| formula | symmetry | theory | remark | result |
|---|---|---|---|---|
| perovskite LaErO3 | - | HSE06 | 4f levels left out | calculated minimum direct band gap 6.40 eV; calculated band gap including spin-orbit coupling 6.37 eV |
| MgIrCu | Imma | PBEsol | - | ρ_calc 10.42 g/cm3; decomposition energy ΔEd (compound minus competing phases) 51 meV/atom; DOS(EF) 0.90 per eV per atom |